Simulation summary

r2SCAN+D3(BJ) gives a neutral Y vacancy (site 1 of 2) in cubic Y2O3 (Ia-3) (40-atom cell) a net spin magnetization integrated over the cell of 3 μ_B and a maximum site-projected spin moment of 0.654 μ_B.
PBE predicts that a B_Si center in alpha-cristobalite SiO2 (P41212) (1 in 8) has a net spin magnetization integrated over the cell of 1 μ_B and a maximum site-projected spin moment of 0.161 μ_B.
PBEsol gives a F_O center (site 2 of 4) in Ca1 O6 Pb1 Ti2 (Pmm2) (16.7% F) (remark: doubtful: the moment doesn't fit the electron count, so bands are partly filled on this k-mesh) a net spin magnetization integrated over the cell of 0.746 μ_B and a maximum site-projected spin moment of 0.389 μ_B.
rev-vdW-DF2 predicts that a Bi_Te center (site 1 of 3) in ordered MoSe0.5Te1.5 (P-3m1) (5.56% Bi) (remark: doubtful) has a net spin magnetization integrated over the cell of 0.057 μ_B and a maximum site-projected spin moment of 0.006 μ_B.